According to r2SCAN ΔSCF on r2SCAN+rVV10 geometries, a C atom (bonded to H and 2 C) of intact adsorbed acetylacetone (enol) on amorphous HfO2 surface with F at an areal density of 6.7 atoms/nm² (at a coverage of 0.84/nm²) (remark: not checked against measurements; one small patch, and a learned potential made the glass; the surface is metastable, as it has a lower form) has a C 1s binding energy shift relative to C bonded to H and 2 C in gas-phase acetylacetone of 0.84 eV, an initial-state part of the C 1s shift (relative to C bonded to H and 2 C in gaseous Hacac) of 1.90 eV and a final-state (screening) part of the C 1s shift (relative to C bonded to H and 2 C in gaseous Hacac) of -1.06 eV.

According to HSE06 ΔSCF on r2SCAN+rVV10 geometries, a C atom (in a molecule with no bond to the surface; bonded to N and 3 C; one of 2 alike) of intact adsorbed Mo(NtBu)2(NMe2)2 on α-cristobalite SiO2(101) surface with 4.9 single silanol groups per nm² (at a coverage of 0.61/nm²) (remark: not checked against measurements) has a core-level C 1s binding-energy shift (relative to C bonded to N and 3 C in gaseous Mo(NtBu)2(NMe2)2) of 0.54 eV.